Calculated properties

We ran PET-OMat-S (machine-learned potential) on Sc$_5$Co$_4$Cu [P4/mmm] (remark: without LO-TO splitting) and found that its highest Γ-point phonon frequency is 303 cm⁻¹.
We ran r²SCAN on In4Al2NSbAs4 [Pm] (+1.5% uniaxial strain along [100]) (remark: without LO-TO splitting) and found that its highest Γ-point phonon frequency is 489 cm⁻¹.